formula, symmetry, system, functional, remark, result
monoclinic HfO2, P21/c, "Lu on Hf's site, net spin 2 μB at charge +1 and 1 μB at charge 0", HISS, the same atoms are lower as another defect; the host also self-traps holes; such values missed their lab check, vertical photoionization energy (hole release from charge +1) 2.08 eV
InGaZnO4, P2/m, "Sb on Ga's site, with its cations ordered, net spin 0 μB at charge +2 and 1 μB at charge +1", DFT-HSE06, one charge is never the lowest (negative U); such energies were too low in their lab check, vertical photoionization energy (electron release from charge +1) 1.63 eV; vertical emission energy if radiative (hole capture at charge +1) 1.39 eV
monoclinic Ga₂O₃, -, "C_O, oxygen site having 3 gallium neighbours, mean distance 1.87 Å, excess of spin-up over spin-down worth 0 μB at charge 0 and 1 μB at charge -1", HISS, such values missed their lab check, vertical photoionization energy (electron release from charge -1) 2.86 eV
c-In₂O₃, -, "Vac_In, at the In site with 6 O neighbors (average distance 2.19 Å), spin moment 0 μB in the -1 charge state and 1 μB in the -2 charge state, with the -1 charge state in a metastable structure", DD-r2SCAN, one charge is never the lowest (negative U); a lower electronic state was found; the host also self-traps holes; such values missed their lab check, vertical photoionization energy (hole release from charge -1) 0.82 eV
β-Si₃N₄, -, "As_Si, net magnetization 1 μB (q = -4), 0 μB (q = -5)", DFT-HSE06, it has rearranged away from the named sites; one charge is never the lowest (negative U); an unsure charge correction; such energies were too low in their lab check, vertical photoionization energy (electron release from charge -5) 1.26 eV; vertical emission energy if radiative (hole capture at charge -5) 4.51 eV
4H-SiC, -, "S_Si, at the k site of Si, total magnetic moment 1 μ_B for q = -1 and 0 μ_B for q = -2", DD-r2SCAN, such values missed their lab check, vertical photoionization energy (electron release from charge -2) 0.71 eV; vertical emission energy if radiative (hole capture at charge -2) 2.79 eV
corundum (Al₂O₃), -, "Ru_Al, net magnetization 0 μB (q = -1), 1 μB (q = -2)", DD-r2SCAN, one charge is never the lowest (negative U); such values missed their lab check, vertical photoionization energy (electron release from charge -2) 3.09 eV; vertical emission energy if radiative (hole capture at charge -2) 7.06 eV
baddeleyite (ZrO₂), -, "Hᵢ, spin state with total moment 1 μB for defect charge 0 and 0 μB for defect charge -1, metastable form of the defect at charge -1", DD-r2SCAN, one charge is never the lowest (negative U); a lower electronic state was found; such values missed their lab check, vertical photoionization energy (electron release from charge -1) 1.02 eV
Si, -, "Vac_Si–Te_Si pair, net magnetization 2 μB (q = 0), 1 μB (q = -1)", HISS, the spin is unsure; such values missed their lab check, vertical photoionization energy (electron release from charge -1) 0.35 eV; vertical emission energy if radiative (hole capture at charge -1) 1.07 eV
zinc-blende SiGe, F-43m, "vacancy of Ge next to interstitial F, an ordered alloy, net spin 2 μB at charge -1 and 1 μB at charge -2", DD-r2SCAN, the spin is unsure; such values missed their lab check, vertical photoionization energy (electron release from charge -2) 0.24 eV; vertical emission energy if radiative (hole capture at charge -2) 0.86 eV
monoclinic HfZrO₄, Pc, "Mn_Hf, net magnetization 2 μB (q = +1), 3 μB (q = 0)", DFT-r2SCAN, the spin is unsure; may be a broken-symmetry spin state; the host also self-traps holes; such energies were too low in their lab check, vertical photoionization energy (hole release from charge +1) 1.11 eV